Computed values

## NbTiHgLiO6 (Pc, monoclinic)
HSE06 results
net magnetic moment μ: 0.0 μB/atom

## Zn2NH2Br3 (C2, monoclinic)
HSE06 results
net magnetic moment μ: 0.0 μB/atom

## TaSc2N3 (C2/m, monoclinic)
r²SCAN results
net magnetic moment μ: 0.0 μB/atom

## MoWO6 (P-1, triclinic)
r2SCAN+U results
net magnetic moment μ: 0.0 μB/atom

## FeBe3O4 (P-43m, cubic)
r2SCAN+U results
net magnetic moment μ: 0.0 μB/atom

## Cs2MnO3 (Cmce)
r2SCAN+U results
remark: the magnetic order is undecided
net magnetic moment μ: 0.5 μB/atom

## SrCu2O4 (Fmmm)
HSE06+D3 results
net magnetic moment μ: 0.0 μB/atom

## Ti2Sc6N7 (Fm-3m, cubic)
r²SCAN results
net magnetic moment μ: 0.0 μB/atom

## ZnCdS2 (P-4m2, tetragonal)
r2SCAN+rVV10 results
net magnetic moment μ: 0.0 μB/atom

## Hg2Si3S8 (P-4, tetragonal)
r2SCAN+rVV10 results
net magnetic moment μ: 0.0 μB/atom

## scandium monogermanide (Pnma, orthorhombic)
r²SCAN results
net magnetic moment μ: 0.0 μB/atom

## Rh2Al4O9 (P-3c1, trigonal)
HSE06 results
net magnetic moment μ: 0.0 μB/atom

## Tl2NiMnO6 (R3)
r2SCAN+U results
remark: the magnetic order is undecided
net magnetic moment μ: 0.1 μB/atom

## Li3Pd (Fm-3m)
r²SCAN results
net magnetic moment μ: 0.0 μB/atom

## NbSi2P4 (R3m, rhombohedral)
optB86b-vdW results
net magnetic moment μ: 0.0 μB/atom

## Rb4CuCdSnSb (Pmma)
r²SCAN results
net magnetic moment μ: 0.0 μB/atom

## L12 CrNi3 (Pm-3m)
r²SCAN results
net magnetic moment μ: 0.6 μB/atom

## Ge2AsTe2 (R3m)
rev-vdW-DF2 results
net magnetic moment μ: 0.0 μB/atom

## KNaCaSiS4 (P2)
HSE06 results
net magnetic moment μ: 0.0 μB/atom

## Nb2TiO3 (P4/mmm, tetragonal)
r2SCAN+U results
net magnetic moment μ: 0.0 μB/atom

## Tc2SrGe2 (Imma, orthorhombic)
r²SCAN results
net magnetic moment μ: 0.0 μB/atom

## AlIrSe3 (R3m)
r2SCAN+rVV10 results
net magnetic moment μ: 0.0 μB/atom

## CuMg4O5 (C2)
r2SCAN+U results
net magnetic moment μ: 0.0 μB/atom

## Y2O2S (P63/mmc)
HSE06 results
net magnetic moment μ: 0.0 μB/atom